DFT results

Calculations on Pd3WSe5 [R3] with PBEsol yield a N(E) within ~0.2 eV of EF of 0.476 states/eV per atom.
With MACE-MPA-0 (machine-learned potential), we obtain for RbZn4As3 [P4/mmm] (+0.5% biaxial strain in the (001) plane) (remark: without LO-TO splitting) a highest optical phonon frequency at Γ of 206 cm-1.